Simulation summary

O3 Pt1 Sr1 in Imma, No. 74, +2% equibiaxial strain in (100)
functional: r2SCAN
frequency of the lowest Γ-point optical mode (negative values denote imaginary frequencies): 103.7 cm^-1

Cl1 Cs1 K1 O2 in Cm, No. 8
functional: r2SCAN
formation enthalpy: -1.34 eV atom⁻¹

Sr2CaPbTe4 in P2/m
functional: r2SCAN
lattice parameter a: 8.066 Å
lattice constant b: 4.658 Å
c-axis lattice parameter: 8.088 Å
mass density: 5.406 g/cc
mean nearest-neighbour (NN) spacing: 3.267 Å
angle between the a and c axes of the conventional cell: 109.4 degrees

Ag1 Al1 Ca2 Te4 in I-42m, No. 121
functional: HSE06
calculated lowest direct bandgap: 2.636 eV

Ca3ZnO4 in Cmmm, -2.4% uniaxial strain along [001]
functional: LDA
total energy per atom referenced to zero strain: 3.808 meV atom⁻¹
σ_uniaxial (tensile > 0): -4.273 GPa

MgHg2Zn3Se6 in P3m1
functional: r2SCAN
average electron effective mass: 0.08 m_e

ordered ZnSn0.5Ge0.5N2 in I-4, No. 82, -1% axial strain in the [001] direction
functional: r2SCAN
cell volume per atom: 12.3 A^3/atom

P4 Sc1 Y3 in Pm-3m, No. 221
functional: r2SCAN
cell volume per atom: 22.0 A^3/atom